DFT results

compound & symmetry & theory & mean atomic volume [Å3/atom] \\
\hline
trigonal Au$_{3}$RbS$_{2}$ & P$\bar{3}$m1 & r2SCAN+rVV10 & 26 \\